With r2SCAN+rVV10, we obtain for orthorhombic K₃BiP₂S₈ (P2₁2₁2₁) a band gap pressure coefficient of -113 meV/GPa, a computed V(dE_g/dV) of 2.21 eV, a computed dE_g^dir/d ln V of 2.21 eV and a bulk modulus of elasticity of 19.5 GPa.
Calculations on NH4N5 (Pcca) with r2SCAN+rVV10 yield a band gap pressure coefficient of 98.9 meV/GPa, a computed V(dE_g/dV) of -1.86 eV and a bulk modulus of elasticity of 18.8 GPa.
Calculations on chalcopyrite magnesium silicon arsenide with DFT-r2SCAN yield a band gap pressure coefficient of -42.3 meV/GPa, a computed V(dE_g/dV) of 2.76 eV, a computed dE_g^dir/d ln V of 2.76 eV and a bulk modulus of elasticity of 65.2 GPa.
Calculations on orthorhombic ordered Mg₀.₅Zn₀.₅F₂ (Pnc2) with DFT-r2SCAN yield a band gap pressure coefficient of 22.7 meV/GPa, a computed V(dE_g/dV) of -2.40 eV, a computed dE_g^dir/d ln V of -2.31 eV and a bulk modulus of elasticity of 106 GPa.